{"formula": "Pd2B", "sg": "Pbcn", "case": "spin-orbit: if heavy", "xc": "r2SCAN meta-GGA", "phonon-limited resistivity at 300 K along the most conductive direction (r2SCAN, with any spin-orbit correction) [uOhm cm]": 10.05, "maximum-to-minimum directional resistivity ratio from r2SCAN with any spin-orbit coupling correction": 2.13, "phonon-limited electrical resistivity at 77 K from the Ziman formula [uOhm cm]": 2.71, "temperature coefficient of the phonon-limited resistivity at 300 K (r2SCAN, with any spin-orbit correction) [% per K]": 0.371, "electron Drude lifetime τD at T = 300 K from r2SCAN, with spin–orbit correction if any [fs]": 13.3, "Drude plasma energy at the r2SCAN level, with any correction for the spin-orbit interaction [eV]": 5.02}
{"formula": "AgCdAlTe3", "sg": "C2221", "xc": "r2SCAN meta-GGA", "mass per unit volume [g cm⁻³]": 5.42, "energy relative to the most stable decomposition products [meV/atom]": 5, "cohesive energy Ec [eV/atom]": 2.87}
{"formula": "AgPbZrVO6", "sg": "R3m", "xc": "r2SCAN, static, by perturbation theory", "static SHG coefficient d for parallel polarizations in the optimal direction [pm/V]": 30.14, "powder d_eff in the static limit [pm/V]": 18.75}
{"formula": "(211)-oriented AgIn₃ surface", "sg": "Pm3̄m", "xc": "DFT (PBEsol)", "surface energy [J m⁻²]": 0.5}
{"formula": "Li₂ScTiB₆", "sg": "P6̄m2", "xc": "isotropic Eliashberg theory in PBEsol", "Tc (isotropic Migdal–Eliashberg) [K]": 0.6}
{"formula": "(001)-oriented AgMg₂AlSe₄ surface", "sg": "I4̄2m", "xc": "r2SCAN+rVV10", "surface energy [J m⁻²]": 0.8}
{"formula": "Cd₂Te₃O₈", "sg": "C2/c", "xc": "r2SCAN meta-GGA", "formation energy per atom [eV/atom]": -1.2}
{"formula": "Zr13Tc2", "sg": "I4/m", "xc": "r2SCAN meta-GGA", "K0 [GPa]": 96}
{"formula": "(001)-oriented NaMo₂O₄ surface", "sg": "P1̄", "xc": "r2SCAN meta-GGA", "surface energy [J m⁻²]": 0.6}
{"formula": "Zn₂SnSiN₄", "sg": "Pmn2₁", "xc": "Boltzmann equation in the hybrid HSE06", "relative coherence contribution to the lattice thermal conductivity at 300 K (BTE, HSE06) [%]": 0.38, "lattice thermal conductivity anisotropy ratio κ_max/κ_min at 300 K (BTE, HSE06)": 1.26, "lattice contribution to the thermal conductivity at 300 K, minimized over direction (Boltzmann equation, HSE06 hybrid functional) [W/(m K)]": 34.42, "average phonon linewidth-to-frequency ratio at 300 K from the Boltzmann transport equation with HSE06 [%]": 0.67, "HSE06-BTE ⟨κl⟩ at 300 K [W/(m K)]": 39.74, "HSE06 mean lattice thermal conductivity κ_lat at 300 K including boundary scattering in 20 nm grains [W/(m K)]": 4.6}
{"formula": "SnSi₄", "sg": "R3̄m", "case": "temperature: 300", "xc": "Boltzmann equation in the hybrid HSE06", "HSE06-BTE ⟨κl⟩ at 300 K [W/(m K)]": 40.85, "smallest principal value of the lattice thermal conductivity tensor at 300 K (HSE06) [W/(m K)]": 19.03, "lattice thermal conductivity anisotropy κ_max/κ_min at 300 K (HSE06)": 2.7, "average frequency-normalised phonon broadening at 300 K at the HSE06 level [%]": 0.3, "relative coherence contribution to the lattice thermal conductivity at 300 K (BTE, HSE06) [%]": 0.44}
{"formula": "SrCa₂Co₃N₃", "sg": "Pmmm", "xc": "HSE06 hybrid DFT", "theoretical bandgap [eV]": 0.7}